Computed values

Within r2SCAN+rVV10, tetragonal CaYTe2 (calcium yttrium telluride) [P4/mmm, No. 123] is found to have a crystal density of 5.32 g cm⁻³, an energy above the lowest-energy combination of other phases of 33 meV atom⁻¹, an energy of cohesion of 4.61 eV atom⁻¹ and a density of states at the Fermi level of 0.33 per eV per atom.
Within DFT (PBEsol), hexagonal K4SrHg4C24 (potassium strontium mercury carbide) [P6/mmm, No. 191] is found to have a crystal density of 4.16 g cm⁻³ and a density of states at the Fermi level of 0.22 per eV per atom.
tetragonal YAgS2 (yttrium silver sulfide) [P-42_1m, No. 113] was studied in r2SCAN+rVV10, where its crystal density equals 5.02 g cm⁻³, its energy above the lowest-energy combination of other phases equals -13 meV atom⁻¹ and its energy of cohesion equals 4.99 eV atom⁻¹.
MnAlSi [Fdd2] was studied in r2SCAN+rVV10, where its crystal density equals 4.97 g cm⁻³, its energy above the lowest-energy combination of other phases equals 64 meV atom⁻¹ and its energy of cohesion equals 4.29 eV atom⁻¹.
Within r2SCAN+rVV10, rhombohedral BaCs2O6Te2 [R-3m, No. 166] is found to have a crystal density of 4.98 g cm⁻³, an energy above the lowest-energy combination of other phases of 35 meV atom⁻¹ and an energy of cohesion of 4.20 eV atom⁻¹.
Within r2SCAN+rVV10, monoclinic Sb3SiTh5 [C2/m, No. 12] is found to have a crystal density of 9.77 g cm⁻³, an energy above the lowest-energy combination of other phases of 91 meV atom⁻¹, an energy of cohesion of 5.87 eV atom⁻¹ and a density of states at the Fermi level of 0.74 per eV per atom.
Within r2SCAN meta-GGA, Pd3Ga [I4/mcm] is found to have a crystal density of 10.95 g cm⁻³, an energy above the lowest-energy combination of other phases of 15 meV atom⁻¹, an energy of cohesion of 4.28 eV atom⁻¹ and a density of states at the Fermi level of 0.50 per eV per atom.
KLaSiSe4 [P21] was studied in r2SCAN+rVV10, where its crystal density equals 4.31 g cm⁻³, its energy above the lowest-energy combination of other phases equals -43 meV atom⁻¹ and its energy of cohesion equals 4.47 eV atom⁻¹.
When BiIrTe (pyrite type, Pa-3) is measured, the density is 12.79 g/cm³ (298 K, X-ray density). Within rev-vdW-DF2, ullmannite-type BiIrTe is found to have a crystal density of 12.32 g cm⁻³ and an energy above the lowest-energy combination of other phases of -66 meV atom⁻¹.
As measured, CsSb (P212121) has a density of 4.58 g/cm³ (X-ray). tetragonal cesium monoantimonide [I4/mmm, No. 139] was studied in r2SCAN+rVV10, where its crystal density equals 5.05 g cm⁻³, its energy above the lowest-energy combination of other phases equals 18 meV atom⁻¹, its energy of cohesion equals 2.39 eV atom⁻¹ and its density of states at the Fermi level equals 0.61 per eV per atom.
Experiment gives GeO2 (phase not stated) a density of 4.228 g/cm³ (298 K) and a cohesive energy of 5.01 eV per atom (heats of formation). trigonal germanium dioxide [P-31m, No. 162] was studied in r2SCAN meta-GGA, where its crystal density equals 6.34 g cm⁻³ and its energy of cohesion equals 4.88 eV atom⁻¹.
Within r2SCAN meta-GGA, cubic BF6K3 [Fm-3m, No. 225] is found to have a crystal density of 2.93 g cm⁻³, an energy above the lowest-energy combination of other phases of 310 meV atom⁻¹ and an energy of cohesion of 4.22 eV atom⁻¹.